Computed values

Q: What does HSE06 ΔSCF on r2SCAN+rVV10 geometries give for a surface Hf atom (bonded to 6 O, and to O of the adsorbate; 1.6 Å below the adsorbate-free surface's top heavy atom; one of 2 alike) beside the adsorbed product of the step O-H* + Hf(OMe)4 → O-Hf(OMe)3* + MeOH on monoclinic HfO2(-111) hydroxylated to 2.3 bridged and 2.3 terminal OH groups/nm² (areal coverage of 0.76 per square nanometer) (remark: its lab check passed, but had no case like this; its calibration, in a metal, may not carry over; the product may have lower forms; less sure for a transition metal in a compound)?
A: The hafnium 4f7/2 ionisation energy referred to the adsorbate-free surface's vacuum level after calibration against a single measured line is 21.49 eV.